{"compound": "aqueous [Ge(HO2)3(OH)3]²⁻", "system": "octahedral, singlet, ligand bound by 3 O, protonated at O ×3; ligand, in any protonation state: peroxide", "method": "B3LYP-D4/C-PCM with no outer waters", "shortest Ge–O(ligand) bond length [Å]": 1.926, "longest bond length from Ge to the ligand's O [Å]": 1.979, "shortest germanium–hydroxide bond length [Å]": 1.876, "longest Ge–O(hydroxide) bond length [Å]": 1.897}